Computed values

## β-Si3N4(0001) with a mixed termination of 6.0 NH2 nm⁻² and 6.0 NH nm⁻², etch step (*N)2(*NH)SiCl + H2O(g) → (*N)2SiCl(OH)···*NH2 (H2O adding across the Si-N back bond (to *NH)), simulation box with 1.50 nm² in-plane area
r²SCAN+rVV10 results
barrier ZPE correction (referenced to the adsorbed initial state): -0.09 eV
ZPE correction to ETS (referenced to the separated reactants): -0.01 eV
change in zero-point energy upon adsorption, before reaction: 0.08 eV

## gaseous SiMeF3, name: trifluoro(methyl)silane
ωB97X-D3(BJ) results
internuclear separation R(Si–C): 1.831 Å
centre-to-ligand Si–F distance: 1.585 Å
θ_C-Si-F: 112 degrees
F–Si–F valence angle: 107 degrees

## gas-phase reaction Fe(CO)4(thf) → Fe(CO)3(thf) + CO, thf: tetrahydrofuran
a collision-limit estimate on CCSD(T)//PBE0-D3(BJ) results
remark: not checked against measurements; a ground state's spin is unsure; a large T1 diagnostic; the program warned about an electronic state
upper bound on log10(k∞/s⁻¹) at 200 °C: 5.8
upper bound on log10(k∞/s⁻¹) at 300 °C: 8.2
upper bound on log10(k∞/s⁻¹) at 400 °C: 9.9

## a shorted capacitor of tetragonal (P4mm) BaTiO3 (001) between Co-ended CoAl(001) electrodes, 17 cation planes thick, ending in BaO, CsCl-type CoAl strained to fit the film, abrupt single-domain model, at the interface that the polarization points toward
r²SCAN+rVV10 results
remark: not checked against measurements
density of atomic contacts across the interface between film-side O and electrode-side Co: 6.4 per nm²
minimum O(film)–Co(electrode) interatomic distance d_min: 2.07 Å
average O(film)–Co(electrode) contact distance: 2.07 Å
density of atomic contacts across the interface between film-side Ba and electrode-side Co: 31.8 per nm²
minimum Ba(film)–Co(electrode) interatomic distance d_min: 2.38 Å
average Ba(film)–Co(electrode) contact distance: 3.30 Å

## the gas-phase reaction MoOBr4 + SiH4 → Mo(O)HBr3 + SiH3Br
CCSD(T)//PBE0-D3(BJ) results
remark: not checked against measurements
ΔH_298K for the reaction: -36.4 kJ/mol

## gaseous SiH2(OtBu), name: (tert-butoxo)dihydridosilicon
B2GP-PLYP-D3(BJ)//ωB97X-D3(BJ) results
remark: not checked against measurements
IP_vert: 7.66 eV
first adiabatic ionization energy: 6.57 eV
vertical electron affinity EA_v: 0.36 eV
adiabatic EA: 1.10 eV
VDE (anion): 1.80 eV

## a free-standing (111) film of 4 cation layers cut from polar orthorhombic (Pca21) Hf0.5Zr0.5O2, polar axis c, Hf and Zr in alternate planes, with 1 × (F⁻ added on the positive face and O replaced by F on the negative face) per 45 Å² cell
r²SCAN+rVV10 results
remark: not checked against measurements
interlayer relaxation between cation layers 1 and 2 relative to the bulk (numbered from the positive polar surface): 0.2 %
interlayer relaxation between cation layers 2 and 3 relative to the bulk (numbered from the positive polar surface): 0.0 %
interlayer relaxation between cation layers 3 and 4 relative to the bulk (numbered from the positive polar surface): -0.4 %

## hydroxylated m-ZrO2(-111) slab with 4.5 bridge-bonded OH per nm² of surface, surface Zr atom (bonded to 6 O, and to N of the adsorbate; 1.2 Å below the adsorbate-free surface's top heavy atom) beside the adsorbed product of the step (O)2Zr(NMe2)2* + H2O → (O)2Zr(NMe2)(OH)* + HNMe2 (earlier: Zr(NMe2)4 binds at O-H and loses NMe2 as HNMe2, then the grafted group loses NMe2 as HNMe2 to another O-H), areal coverage of 0.75 per square nanometer
PBEsol ΔSCF on r²SCAN+rVV10 geometries results
remark: its lab check passed, but had no case like this; its calibration, in a metal, may not carry over; the product may have lower forms; less sure for a transition metal in a compound
Zr 3d5/2 core-level binding energy (CLBE, from the surface's pre-adsorption vacuum level, aligned to one measured peak): 185.80 eV

## solid Ga2(C12H18N2O2)(Me)4 (C12H18N2O2 has SMILES CC([O-])=CC(C)=NCCN=C(C)C=C(C)[O-]), hypothetical molecular crystal isostructural with the Al analogue, space group P-1, 1 f.u. per primitive cell
r²SCAN-D4//rev-vdW-DF2 results
remark: the same calculation in rev-vdW-DF2 missed its lab check on differences between like compounds
energy of sublimation in the static-lattice approximation: 145.9 kJ/mol
sublimation enthalpy ΔH_sub at 298 K: 140.4 kJ/mol
D4 contribution to ΔE_sub (static): 88.8 kJ/mol

## A15 Mo3Si (Pm-3n)
RPBE results
remark: not checked against measurements
total Fermi surface area, summed over both spins: 31.2 Å⁻²
average Fermi velocity: 6.22 ×10⁵ m/s
Fermi-level DOS per atom: 0.475 states/(eV atom)

## O vacancy whose neighbors include 2 N in place of 2 O, near the interface of a-Al2O3 on a-InGaZn4O7, in the amorphous Al2O3, 0.1 Å away from interface 1
HSE06 hybrid DFT results
remark: one site in one model; the defect moves or rebonds away from this site; this method missed its lab check
isotropic part of the 14N hyperfine tensor at the atom with the largest spin, charge state +3: 35.9 MHz

## Ta on Pt's site in free-standing monolayer 1T-PtSe2
HSE06 hybrid DFT results
remark: the spin is unsure; may be a broken-symmetry spin state; such sites, shapes and spins missed their lab check
total spin moment, charge state -1: 0.0 Bohr magnetons

## pseudomorphic Ir/Au(111), θ = 2 ML
r²SCAN+rVV10 results
WF: 5.58 eV
min. distance, first deposited layer to substrate gold atoms: 2.82 Å
Bader partial charge per atom in the first layer: 0.10 e
absolute value of the Hirshfeld-projected spin moment per atom, top layer: 0.30 Bohr magnetons
d-band center (εd) of the topmost layer relative to EF: -2.10 eV

## gas-phase dissociative ionization e⁻ + TiF4(py) → TiF4⁺ + pyridine + 2 e⁻, py: pyridine
PBE0-D3(BJ)//ωB97X-D3(BJ) results
remark: not checked against measurements
thermochemical threshold Eth(0 K): 15.13 eV

## F-substituted O site in an a-SiO2 stack with Mo(110) electrodes on both sides and 1.8 more O per square nanometre, interface #1, 9.1 Å from the electrode's outermost atomic layer, in amorphous SiO2, CN = 2 (Si), 8.9×10¹³/cm²
LAK results
remark: one site in one model; includes a wider rearrangement of the stack; a lone defect's would differ; not checked against measurements
defect formation energy at the electrode Fermi level, referenced to F2 and O2 molecules: 2.06 eV

## cubic Nb (Im-3m), substrate-free layer, 3.05 nm thick, parallel to the (110) plane, 13 atomic layers thick, [1-1-1] transport direction, T = 300 K
PBEsol + non-self-consistent spin-orbit coupling on rescaled r²SCAN geometries results
remark: not checked against measurements
ballistic conductance divided by width (Gb/W): 57.9 G₀/nm
ballistic conductance per unit cross-sectional area: 1.49 ×10¹⁵ S/m²
area-normalized ballistic conductance relative to bulk: 0.775
electrical conductivity normalized to the bulk value for the same constant relaxation time: 0.649

## Si2Cl6 adsorbed on H-terminated 4H-SiC(0001), with one H on each top Si atom, associative (non-dissociative) adsorption at 1.02 nm⁻²
rev-vdW-DF2//r²SCAN+rVV10 results
remark: not checked against measurements
electronic adsorption energy ΔE_ads, exothermic negative: -0.35 eV

## amorphous Al2O3 with 7.2 OH per nm², C atom (in CHO2; bonded to H and 2 O) of reacted HCOOH (split into CHO2 (on Al) and H (on O)), coverage 0.90 per nm²
r²SCAN on r²SCAN+rVV10 geometries results
remark: one small patch, and a learned potential made the glass; the surface is metastable, as it has a lower form; other products may be lower; less sure, as electrons probably drifted into a level that the hole pulls down
C Bader charge (core-hole state, incl. hole charge): 0.55 e
adsorbate's uptake of Bader electrons in response to core ionisation (overstates the charge transfer): 0.25

## Ir/Ti/Ir trilayer of fcc Ir(111) and hcp Ti(0001), the Ti being 7 atomic planes thick, layers given from bottom to top, coincidence supercell of 16:13:16 surface cells, strain ≤ 1.8%, close-packed directions rotated by 14° then 14° from one crystal to the next, leads in twin orientation
LAK + Landauer transport results
remark: the same calculation in r2SCAN missed its lab check on sharp joins of pure metals; an idealized interface
resistance–area product (RA): 4.31 fΩ m²
mean reflection coefficient for electrons: 88.9 %
G/A (Landauer): 0.2066 ×10¹⁵ S/m²

## Ni/Si-terminated NiSi(111) with one Si atom 0.3 Å below the surface replaced by W, lattice parameters b < a < c, W moves off the lattice site on relaxation
RPBE on rescaled rev-vdW-DF2 geometries results
remark: the same calculation in rev-vdW-DF2 missed its lab check on pure metals
substitution energy of W for Si relative to bulk W and bulk Si: 2.52 eV
ΔE_seg (this site minus the equivalent site at 4.9 Å depth): -0.35 eV

## clean Si(001)-2×1 whose outermost atomic layer is Ge, reaction SiH4(g) → SiH3* + H* (dissociative adsorption) at the two atoms of one dimer (bare Ge and bare Ge), slab model with a 2.36 nm² lateral cell
RPBE//r²SCAN+rVV10 results
remark: not checked against measurements
adsorption energy of the reactant before it reacts (negative values mean binding): 0.07 eV
E_rxn (product vs. separated reactants): -0.91 eV

## reaction CH2CHC* → CH2* + CHC* on Co/Si-terminated CoSi(100) precovered with 9.4 SiCl per nm², slab area 1.17 × 10⁻¹⁴ cm² per cell
rev-vdW-DF2 results
remark: not checked against measurements; the layer rearranges into a higher form than its reference, and a lower one may exist
ΔrE for separately adsorbed species: -0.05 eV

## near-interface regular Zr–O bond, a-ZrO2 on a-SiO2, 2.1 Å into the amorphous ZrO2 from interface 1, total charge 0, reaction: Zr-O + H2O → Zr-OH + H-O
r2SCAN meta-GGA results
remark: one path at one site in one model; the bonds that change differ from those named; an end point may not be fully relaxed; may include a change elsewhere in the stack; the path dips below its end; not checked against measurements
reaction energy (negative = exothermic): 1.26 eV

## otherwise H-terminated Si(001)-(2×1) with rebonded SB steps, reaction AsH3(g) → AsH2* + H* (dissociative adsorption) at the two atoms of the upper terrace's last dimer (bare Si and bare Si), slab model with a 4.73 nm² lateral cell
HSE06-D3(BJ)//r²SCAN+rVV10 with a CCSD(T) cluster correction results
remark: r2SCAN+rVV10 missed its lab check on barriers
activation barrier from the adsorbed state: 0.59 eV
energy of the transition state above the separated reactants: 0.03 eV
reverse reaction barrier: 2.46 eV